Computed values

We ran r2SCAN+rVV10 on a surface Ga atom (bonded to 3 O, and to Cl of the adsorbate; level with the adsorbate-free surface's top heavy atom; one of 3 alike) beside reacted SiH2Cl2 (split into SiH2 (on O) and 2 × Cl (on Ga)) on bare (010)-oriented β-Ga2O3 surface (coverage 0.73 per nm²) (remark: the surface is metastable, as it has a lower form; other products may be lower) and found that its shortest bond length Ga-O is 1.84 Å, its longest bond length Ga-O is 1.97 Å and its bond length Ga-Cl (to the adsorbate) is 2.14 Å.